Mo3Pt2N (space group P4132) by r2SCAN → ωp 1.25 eV, Fermi-surface rms average of vF 2.07 ×10⁵ m/s, product of resistivity and mean free path 70.9 ×10⁻¹⁶ Ω m²
GaRh5Zn4 (space group P4/mmm) by r2SCAN → ωp 6.28 eV, Fermi-surface rms average of vF 7.32 ×10⁵ m/s, product of resistivity and mean free path 9.39 ×10⁻¹⁶ Ω m², ωp,min 5.34 eV, largest principal plasma frequency 6.71 eV, ρλ product along the best axis 8.18 ×10⁻¹⁶ Ω m²
VMnGa5 (space group Cmmm) by r2SCAN → ωp 2.42 eV, Fermi-surface rms average of vF 3.75 ×10⁵ m/s, product of resistivity and mean free path 34.6 ×10⁻¹⁶ Ω m², ωp,min 2.22 eV, largest principal plasma frequency 2.59 eV, ρλ product along the best axis 32.6 ×10⁻¹⁶ Ω m²
DyFe4Si2 (space group Pnnm) by r2SCAN → ωp 3.09 eV, Fermi-surface rms average of vF 3.58 ×10⁵ m/s, product of resistivity and mean free path 20.4 ×10⁻¹⁶ Ω m², ωp,min 2.70 eV, largest principal plasma frequency 3.38 eV, ρλ product along the best axis 18.5 ×10⁻¹⁶ Ω m²
Ni3PtSc4 (space group R-3m) by r2SCAN → ωp 5.73 eV, Fermi-surface rms average of vF 5.54 ×10⁵ m/s, product of resistivity and mean free path 8.65 ×10⁻¹⁶ Ω m², ωp,min 5.68 eV, largest principal plasma frequency 5.83 eV, ρλ product along the best axis 8.48 ×10⁻¹⁶ Ω m²
Pt3Sc2Si5 (space group Ibam) by r2SCAN → ωp 2.55 eV, Fermi-surface rms average of vF 4.03 ×10⁵ m/s, product of resistivity and mean free path 33.0 ×10⁻¹⁶ Ω m², ωp,min 1.80 eV, largest principal plasma frequency 2.99 eV, ρλ product along the best axis 25.5 ×10⁻¹⁶ Ω m²
Al6Fe6Y (space group Immm) by r2SCAN → ωp 3.25 eV, Fermi-surface rms average of vF 3.59 ×10⁵ m/s, product of resistivity and mean free path 19.2 ×10⁻¹⁶ Ω m², ωp,min 2.40 eV, largest principal plasma frequency 4.32 eV, ρλ product along the best axis 12.0 ×10⁻¹⁶ Ω m²
Ba2Zn3Sn4Ge (space group P-4m2) by r2SCAN → ωp 4.74 eV, Fermi-surface rms average of vF 9.62 ×10⁵ m/s, product of resistivity and mean free path 24.6 ×10⁻¹⁶ Ω m², ωp,min 0.88 eV, largest principal plasma frequency 5.77 eV, ρλ product along the best axis 16.9 ×10⁻¹⁶ Ω m²
MgAg4Au5 (space group P4/mmm) by r2SCAN → ωp 7.35 eV, Fermi-surface rms average of vF 11.7 ×10⁵ m/s, product of resistivity and mean free path 11.1 ×10⁻¹⁶ Ω m², ωp,min 7.12 eV, largest principal plasma frequency 7.79 eV, ρλ product along the best axis 9.93 ×10⁻¹⁶ Ω m²
CoTi3Zn2 (space group P4/mmm) by r2SCAN → ωp 2.45 eV, Fermi-surface rms average of vF 2.60 ×10⁵ m/s, product of resistivity and mean free path 24.8 ×10⁻¹⁶ Ω m², ωp,min 2.14 eV, largest principal plasma frequency 2.59 eV, ρλ product along the best axis 22.6 ×10⁻¹⁶ Ω m²
Al6Fe5Ni (space group Cmmm) by r2SCAN → ωp 2.64 eV, Fermi-surface rms average of vF 2.85 ×10⁵ m/s, product of resistivity and mean free path 21.7 ×10⁻¹⁶ Ω m², ωp,min 2.54 eV, largest principal plasma frequency 2.82 eV, ρλ product along the best axis 19.5 ×10⁻¹⁶ Ω m²
LaPtAl6 (space group P4/mmm) by r2SCAN → ωp 4.22 eV, Fermi-surface rms average of vF 7.99 ×10⁵ m/s, product of resistivity and mean free path 23.4 ×10⁻¹⁶ Ω m², ωp,min 3.65 eV, largest principal plasma frequency 4.47 eV, ρλ product along the best axis 21.7 ×10⁻¹⁶ Ω m²